First-principles data

Ir6RuFe (Cmmm) | r²SCAN+SOC (remark: not the ground state; doubtful: it includes the strain energy of another functional's geometry) | excess enthalpy over a mechanical mixture of I4/mmm RuIr3 and I4/mmm FeIr3 5.665 meV per atom